Simulation summary

Formula & Space group & System & Functional & Remark & Result \\
\hline
Si(100)-(2×1), with one H on each dimer atom & - & reaction Si-H* + HfI4 → Si-HfI3* + HI (ligand exchange on a hydrogen-ended surface), 1.18 nm² cell & HSE06-D3(BJ)//r2SCAN+rVV10 & not checked against measurements & activation barrier (from the adsorbed state) 1.49 eV; transition-state energy (relative to the separated reactants) 0.65 eV; reverse barrier (from the adsorbed products) 0.32 eV; overall barrier (largest rise from any state to a later one, desorption included) 1.70 eV \\
first transition state in the aqueous cleavage of the Si-O bond of Si(OH)2F-OSiH3 (a cluster model of SiO2) by acid hydrolysis with H3O⁺ & - & 6 further explicit waters, etchant at 1 mol/L, associative path; at this point: Si-O forms & ωB97M-V/SMD//B3LYP-D4 & - & Si-O Wiberg bond order (bond to the leaving group) 0.74; intrinsic atomic orbital charge on the central Si 1.96 e; intrinsic atomic orbital charge on the leaving O -1.01 e; Si-O Wiberg bond order (forming bond) 0.21 \\
monoclinic Ga$_{2}$O$_{3}$ & - & manganese-for-gallium substitution, Ga site with O coordination number 6 and average bond distance 2.00 Å, supercell moment 4 μB for charge 0, 5 μB for charge -1 & HISS & the host also self-traps holes; such values missed their lab check & vertical emission energy if radiative (hole capture at charge -1) 2.22 eV; vertical photoionization energy (hole release from charge 0) 5.38 eV \\
Lu-Ag compound LuAg$_{4}$ & I4/m & relaxed using the r2SCAN functional & PBEsol & - & mean Fermi velocity 7.79 ×10⁵ m/s \\
gas-phase dissociative ionization e⁻ + VO(OiPr)3 → V(OiPr)3 + O⁺ + 2 e⁻ & - & - & PBE0-D3(BJ)//ωB97X-D3(BJ) & not checked against measurements & thermochemical threshold energy at 0 K 19.76 eV \\
methylated amorphous SiO2 (a model of SiOCH), with 2.8 Si-CH3 and 1.4 OH per nm² & - & reaction phenol → OPh* + H* (by O-H scission, opening one of the surface's Si-O bonds), 1.45 nm² cell & r2SCAN+rVV10 & one patch of a glass that a learned potential made; the slab may have a lower form & length of the new H-O bond in the product 0.97 Å; length of the new O-Si bond in the product 1.63 Å \\
zinc indium gallium oxide (ZnInGaO$_{4}$) & R3m & rhodium-for-zinc substitution, under the most favourable growth conditions for the dopant, Δμ_Rh = 0 eV and Δμ_Zn = -1.7 eV relative to the elemental phases & r2SCAN with HSE06 band edges & the defect may not keep this charge in a larger cell; not checked against measurements & formation energy with Fermi level at valence band top (charge -1) 6.10 eV \\
Rh(acac)(cod) adsorbed on Rh(111) precovered with 10.2 H per nm² & - & 1.57 nm² cell, acac: acetylacetonate, cod: 1,5-cyclooctadiene & rev-vdW-DF2 & - & shortest bond from adsorbate Rh to surface Rh 3.08 Å; shortest bond from adsorbate C to surface Rh 2.17 Å; shortest bond from adsorbate O to surface Rh 2.08 Å; longest C-C bond length within the adsorbate 1.54 Å; longest Rh-O bond length within the adsorbate 2.11 Å; longest C-O bond length within the adsorbate 1.39 Å \\
bare TiN(100) & - & C atom (bonded to 3 H and C) of intact adsorbed EtI, coverage 0.86 per nm² & RPBE ΔSCF on r2SCAN+rVV10 geometries & not checked against measurements & core-level C 1s binding-energy shift (relative to C bonded to 3 H and C in gaseous EtI, after adding the adsorbate-free surface's work function) -2.24 eV \\
LaF3(0001) & - & reaction LaH* + 2 F* → La vacancy + LaHF2(g) at a top La atom (originally bonded to 9 F), 1.33 nm² cell & rev-vdW-DF2//r2SCAN+rVV10 & not checked against measurements & desorption energy of the etch product 5.65 eV \\
2H-MoTe2 & P63/mmc & Cl on Te's site & r2SCAN+rVV10 with HSE06 band edges & a further charge may be stable; this method missed its lab check & highest stable charge 1 e; lowest stable charge 0.00 e \\
c-BN & - & oxygen-for-nitrogen substitution, charge 0, spin 1/2, about Td symmetry, nucleus: B with 4 N at 1.56 to 1.57 Å, 2.56 Å from the atom with the most spin, mean of 12 alike & HSE06 & this charge is never the stable one; may not be the lowest state of this charge; not fully relaxed; the cell is far too small for this state; in a test radical the isotropic part was over 25% off the all-electron value & principal ¹¹B hyperfine value (smallest in size) -0.11 MHz; principal ¹¹B hyperfine value (middle in size) -0.34 MHz; principal ¹¹B hyperfine value (largest in size) 1.52 MHz; core-polarization part of the isotropic ¹¹B hyperfine coupling -0.67 MHz \\
wet-etch step in which HF in water breaks the Si-O bond of the SiO$_{2}$ cluster model Si(OSiH$_{3}$)F$_{2}$-OSiH$_{3}$ & - & with 6 extra explicit water molecules and 1 M etchant, via an associative route & LC-ωPBE-D3(BJ)/SMD//B3LYP-D4 & this method missed its lab check & Gibbs energy barrier at 25 °C (largest rise from the reactants or any minimum reached first) 45.8 kJ/mol; log10 of the Eyring rate per bond in s⁻¹ (25 °C, 1 mol/L of etchant) 4.8 \\
Cu & Fm-3m & O trapped at a vacancy, O next to 4 Cu & r2SCAN & not checked against measurements & binding energy of interstitial O to the vacancy (positive if they attract, without zero-point energy) 0.90 eV; binding energy of interstitial O to the vacancy (positive if they attract, with zero-point energy) 0.92 eV \\
substitutional W on the Ga site plus added H near the a-SiO$_{2}$/a-InGaZnO$_{4}$ heterointerface (interface model 2) & - & within non-crystalline InGaZnO$_{4}$, 6.8 Å from interface no. 1 & HSE06 & one site in one model & net spin moment (charge state +4) 0.00 μB \\
aqueous conversion of [TiF3(OH)2]⁻ (trigonal bipyramidal, singlet) to [TiOF3(H2O)]⁻ (square pyramidal, singlet) & - & liquid water as the balancing species & PBE0-D3(BJ)/SMD//B3LYP-D4 with no outer waters & not checked against measurements & standard Gibbs energy change at 25 °C 3.5 kJ/mol \\
amorphous phase of MgSiO$_{3}$ & - & reaction Si-O + HF → Si-F + H-O of one molecule with one Si-O bond, at one 1.65 Å bond picked for a low transition state, with the attacked Si bonded to 4 O, and the leaving O to 1 Si and 2 Mg at angles of 93° and 113° to the bond, before the molecule comes & r2SCAN+rVV10 & a learned potential made the glass & Bader charge of the attacked Si 3.22 e; Bader charge of the leaving O -1.64 e \\
Ir-Al compound IrAl & Pm$\bar{3}$m & freestanding (100) thin film (t = 1.95 nm), thickness 13 atomic layers, two Al-terminated surfaces, T = 300 K, I ∥ [010] & RPBE on rescaled r2SCAN geometries & not checked against measurements; the relaxation wasn't fully converged & ballistic conductance per width (Fermi level shifted by -0.2 eV) 8.91 G₀/nm; ballistic conductance per width (Fermi level shifted by -0.1 eV) 9.44 G₀/nm; ballistic conductance per width (Fermi level shifted by +0.1 eV) 12.3 G₀/nm; ballistic conductance per width (Fermi level shifted by +0.2 eV) 14.4 G₀/nm \\
amorphous phase of GeSe$_{2}$ & - & reaction Se-Se + HF → Se-F + H-Se of one molecule with one Se-Se bond, at one 2.31 Å bond picked as typical, with the attacked Se bonded to 1 Se and 1 Ge, and the leaving Se to 1 Se and 1 Ge at an angle of 100° to the bond, at the transition state & r2SCAN+rVV10 & a learned potential made the glass; the attacked bond doesn't fully break & Bader charge of the attacked Se 0.26 e; Bader charge of the leaving Se 0.07 e; Bader charge of the molecule's F -0.69 e; Bader charge of the transferred H 0.12 e \\
the reaction CH3CNC(CH3)NC(CH2)CH2* → CH2C(CH2)NC(CH3)NCCH2* + H* on Ni-terminated δ-Ni2Si(100) (axes b < a < c) & - & - & harmonic transition-state theory on RPBE//rev-vdW-DF2 & - & log10 of the forward rate constant in s⁻¹ (200 °C) 3.0; log10 of the forward rate constant in s⁻¹ (300 °C) 4.6; log10 of the forward rate constant in s⁻¹ (400 °C) 5.7; log10 of the backward rate constant in s⁻¹ (300 °C, per site at unit coverages) 7.5 \\
[SbOCl$_{2}$(OH)$_{3}$]²⁻ dissolved in water & - & S = 0 state in an octahedral environment & ωB97M-V/SMD//B3LYP-D4 with no outer waters & - & lowest Wiberg bond order from Sb to Cl 0.45; highest Wiberg bond order from Sb to Cl 0.46; Wiberg bond order from Sb to oxo 0.94; lowest Wiberg bond order from Sb to hydroxide 0.54; highest Wiberg bond order from Sb to hydroxide 0.55 \\
gaseous SnMe2Cl2 & - & name: dichlorodimethyltin & ωB97M-V//ωB97X-D3(BJ) & - & change in the cation's energy on relaxing from the neutral's geometry -0.64 eV \\
a-InGaZnO (In:Ga:Zn = 2:1:2) & - & Ga atom (bonded to 4 O at 1.84 to 1.97 Å), defect-free quenched configuration #3 & LAK on r2SCAN geometries & such values missed their lab check; a learned potential made the glass & quadrupole coupling C_Q of ⁷¹Ga 28.0 MHz \\
wurtzite Al$_{0.67}$Sc$_{0.33}$N:Ti with 6.25% cation-site substitution and 2.08% of cation sites vacant for charge compensation & - & fully relaxed Al$_{28}$Sc$_{16}$Ti$_{3}$N$_{48}$ supercell, one special quasi-random structure & PBEsol & the same calculation in r2SCAN+rVV10 missed its lab check & optical permittivity perpendicular to c 5.78; optical permittivity along c 6.22 \\